The (11-20) surface of Co2Cu5 (R-3m) (3.7 Å film) was studied in DFT-PBEsol, where its calculated bandgap equals 0.00 eV.
Within HISS, a (001) film of MgZrSn (about 8 Å thick (on the ordered crystal's own axes)) is found to have a calculated bandgap of 0.00 eV.
Substitutional Pb on the La site in Ba2LaTaO6 (R-3) (1 in 4) was studied in optB86b-vdW, where its calculated largest gap near E_F equals 1.824 eV and its calculated E_gap (HOMO-LUMO) equals 0.000 eV.
Substitutional F on the Cl site (site 1 of 2) in CsK2InCl6 (R3) (1 in 18) was studied in DFT-HSE06, where its calculated largest gap near E_F equals 5.202 eV and its calculated E_gap (HOMO-LUMO) equals 5.202 eV.